## orthorhombic Na2S·5H2O [Cmcm], positive charge carriers (holes)
HSE06 + SOC results
remark: The holes are so heavy that they may hop rather than move in bands, which the calculation assumes
300 K Seebeck coefficient when doped to 1e+18 carriers per cubic centimeter: 776 μV K⁻¹
300 K Seebeck coefficient when doped to 1e+19 carriers per cubic centimeter: 577 μV K⁻¹
300 K Seebeck coefficient when doped to 1e+20 carriers per cubic centimeter: 379 μV K⁻¹
300 K Seebeck coefficient when doped to 1e+21 carriers per cubic centimeter: 183 μV K⁻¹

## AgVTeO6 [P-31c], holes
r2SCAN + SOC results
remark: The undoped crystal's own electrons and holes change the coefficient by 10 μV/K or more up to 10¹⁹ per cm³ at 300 K, up to 10²⁰ at 600 K and up to 10²¹ at 900 K, and the second set's often at heavier doping and lower temperature too. Those values, of which some even have their sign reversed, hang on the gap, and on giving electrons and holes the same relaxation time. r2SCAN usually makes a gap too narrow. HSE06 gives these bands a gap of 1.08 eV
300 K Seebeck coefficient when doped to 1e+18 carriers per cubic centimeter: -23 μV K⁻¹
300 K Seebeck coefficient when doped to 1e+19 carriers per cubic centimeter: 253 μV K⁻¹
300 K Seebeck coefficient when doped to 1e+20 carriers per cubic centimeter: 244 μV K⁻¹
300 K Seebeck coefficient when doped to 1e+21 carriers per cubic centimeter: 92 μV K⁻¹

## monoclinic La3RuI3 [P2_1/m], n-type conduction
r2SCAN + SOC results
remark: The undoped crystal's own electrons and holes change the coefficient by 10 μV/K or more up to 10²⁰ per cm³ at 300 K, up to 10²¹ at 600 K and up to 10²¹ at 900 K, and the second set's often at heavier doping and lower temperature too. Those values, of which some even have their sign reversed, hang on the overlap, and on giving electrons and holes the same relaxation time. r2SCAN can close a real gap. HSE06 gives these bands a gap of 0.14 eV
300 K Seebeck coefficient when doped to 1e+18 carriers per cubic centimeter: 6 μV K⁻¹
300 K Seebeck coefficient when doped to 1e+19 carriers per cubic centimeter: -4 μV K⁻¹
300 K Seebeck coefficient when doped to 1e+20 carriers per cubic centimeter: -70 μV K⁻¹
300 K Seebeck coefficient when doped to 1e+21 carriers per cubic centimeter: -25 μV K⁻¹

## Ag2SnTeSe2 [Cmc21], electrons
HSE06 + SOC results
300 K Seebeck coefficient when doped to 1e+18 carriers per cubic centimeter: -192 μV K⁻¹
300 K Seebeck coefficient when doped to 1e+19 carriers per cubic centimeter: -65 μV K⁻¹
300 K Seebeck coefficient when doped to 1e+20 carriers per cubic centimeter: -21 μV K⁻¹

## hexagonal InAl11O17 [P6_3/mmc], n-type conduction
r2SCAN + SOC results
300 K Seebeck coefficient when doped to 1e+18 carriers per cubic centimeter: -658 μV K⁻¹
300 K Seebeck coefficient when doped to 1e+19 carriers per cubic centimeter: -460 μV K⁻¹
300 K Seebeck coefficient when doped to 1e+20 carriers per cubic centimeter: -262 μV K⁻¹
300 K Seebeck coefficient when doped to 1e+21 carriers per cubic centimeter: -72 μV K⁻¹

## β-zinc pyrophosphate, positive charge carriers (holes)
HSE06 + SOC results
300 K Seebeck coefficient when doped to 1e+18 carriers per cubic centimeter: 564 μV K⁻¹
300 K Seebeck coefficient when doped to 1e+19 carriers per cubic centimeter: 367 μV K⁻¹
300 K Seebeck coefficient when doped to 1e+20 carriers per cubic centimeter: 178 μV K⁻¹
300 K Seebeck coefficient when doped to 1e+21 carriers per cubic centimeter: 49 μV K⁻¹

## AlRhO3 [P63/mmc], electrons
HSE06 + SOC results
300 K Seebeck coefficient when doped to 1e+18 carriers per cubic centimeter: -671 μV K⁻¹
300 K Seebeck coefficient when doped to 1e+19 carriers per cubic centimeter: -473 μV K⁻¹
300 K Seebeck coefficient when doped to 1e+20 carriers per cubic centimeter: -279 μV K⁻¹
300 K Seebeck coefficient when doped to 1e+21 carriers per cubic centimeter: -112 μV K⁻¹

## triclinic RbSbBrF3 [P-1], positive charge carriers (holes)
HSE06 + SOC results
remark: The holes are so heavy that they may hop rather than move in bands, which the calculation assumes
300 K Seebeck coefficient when doped to 1e+18 carriers per cubic centimeter: 736 μV K⁻¹
300 K Seebeck coefficient when doped to 1e+19 carriers per cubic centimeter: 537 μV K⁻¹
300 K Seebeck coefficient when doped to 1e+20 carriers per cubic centimeter: 338 μV K⁻¹
300 K Seebeck coefficient when doped to 1e+21 carriers per cubic centimeter: 135 μV K⁻¹

## monoclinic zirconium titanate [P2/c], n-type conduction
r2SCAN + SOC results
300 K Seebeck coefficient when doped to 1e+18 carriers per cubic centimeter: -680 μV K⁻¹
300 K Seebeck coefficient when doped to 1e+19 carriers per cubic centimeter: -482 μV K⁻¹
300 K Seebeck coefficient when doped to 1e+20 carriers per cubic centimeter: -288 μV K⁻¹
300 K Seebeck coefficient when doped to 1e+21 carriers per cubic centimeter: -128 μV K⁻¹

## Cd2SnO4 [Pbam], electrons
r2SCAN + SOC results
300 K Seebeck coefficient when doped to 1e+18 carriers per cubic centimeter: -277 μV K⁻¹
300 K Seebeck coefficient when doped to 1e+19 carriers per cubic centimeter: -109 μV K⁻¹
300 K Seebeck coefficient when doped to 1e+20 carriers per cubic centimeter: -28 μV K⁻¹

## orthorhombic lead uranate [Pbcm], n-type conduction
r2SCAN + SOC results
remark: The undoped crystal's own electrons and holes change the coefficient by 10 μV/K or more up to 10¹⁸ per cm³ at 900 K, and the second set's often at heavier doping and lower temperature too. Those values hang on the gap, and on giving electrons and holes the same relaxation time. r2SCAN usually makes a gap too narrow. HSE06 gives these bands a gap of 2.77 eV; The electrons are so heavy that they may hop rather than move in bands, which the calculation assumes
300 K Seebeck coefficient when doped to 1e+18 carriers per cubic centimeter: -741 μV K⁻¹
300 K Seebeck coefficient when doped to 1e+19 carriers per cubic centimeter: -542 μV K⁻¹
300 K Seebeck coefficient when doped to 1e+20 carriers per cubic centimeter: -345 μV K⁻¹
300 K Seebeck coefficient when doped to 1e+21 carriers per cubic centimeter: -155 μV K⁻¹

## monoclinic Na3SnSi3O9F [C2/m], n-type conduction
HSE06 + SOC results
300 K Seebeck coefficient when doped to 1e+18 carriers per cubic centimeter: -408 μV K⁻¹
300 K Seebeck coefficient when doped to 1e+19 carriers per cubic centimeter: -217 μV K⁻¹
300 K Seebeck coefficient when doped to 1e+20 carriers per cubic centimeter: -70 μV K⁻¹

## LaYCrN4 [P21/m], electrons
r2SCAN + SOC results
300 K Seebeck coefficient when doped to 1e+18 carriers per cubic centimeter: -620 μV K⁻¹
300 K Seebeck coefficient when doped to 1e+19 carriers per cubic centimeter: -422 μV K⁻¹
300 K Seebeck coefficient when doped to 1e+20 carriers per cubic centimeter: -225 μV K⁻¹
300 K Seebeck coefficient when doped to 1e+21 carriers per cubic centimeter: -60 μV K⁻¹

## orthorhombic SrLaAl3O7 [Cmm2], positive charge carriers (holes)
HSE06 + SOC results
remark: The holes are so heavy that they may hop rather than move in bands, which the calculation assumes
300 K Seebeck coefficient when doped to 1e+18 carriers per cubic centimeter: 736 μV K⁻¹
300 K Seebeck coefficient when doped to 1e+19 carriers per cubic centimeter: 538 μV K⁻¹
300 K Seebeck coefficient when doped to 1e+20 carriers per cubic centimeter: 341 μV K⁻¹
300 K Seebeck coefficient when doped to 1e+21 carriers per cubic centimeter: 152 μV K⁻¹

## orthorhombic BaAu2P4 [Fddd], positive charge carriers (holes)
r2SCAN + SOC results
remark: The undoped crystal's own electrons and holes change the coefficient by 10 μV/K or more up to 10¹⁸ per cm³ at 600 K and up to 10¹⁹ at 900 K, and the second set's often at heavier doping and lower temperature too. Those values hang on the gap, and on giving electrons and holes the same relaxation time. r2SCAN usually makes a gap too narrow. HSE06 gives these bands a gap of 0.75 eV
300 K Seebeck coefficient when doped to 1e+18 carriers per cubic centimeter: 522 μV K⁻¹
300 K Seebeck coefficient when doped to 1e+19 carriers per cubic centimeter: 324 μV K⁻¹
300 K Seebeck coefficient when doped to 1e+20 carriers per cubic centimeter: 130 μV K⁻¹
300 K Seebeck coefficient when doped to 1e+21 carriers per cubic centimeter: 21 μV K⁻¹

## tetragonal AgHg2AlTe4 [I-42m], positive charge carriers (holes)
r2SCAN + SOC results
remark: The undoped crystal's own electrons and holes change the coefficient by 10 μV/K or more up to 10¹⁸ per cm³ at 600 K and up to 10¹⁹ at 900 K, and the second set's often at heavier doping and lower temperature too. Those values, of which some even have their sign reversed, hang on the gap, and on giving electrons and holes the same relaxation time. r2SCAN usually makes a gap too narrow. HSE06 gives these bands a gap of 0.74 eV
300 K Seebeck coefficient when doped to 1e+18 carriers per cubic centimeter: 476 μV K⁻¹
300 K Seebeck coefficient when doped to 1e+19 carriers per cubic centimeter: 282 μV K⁻¹
300 K Seebeck coefficient when doped to 1e+20 carriers per cubic centimeter: 113 μV K⁻¹
300 K Seebeck coefficient when doped to 1e+21 carriers per cubic centimeter: 35 μV K⁻¹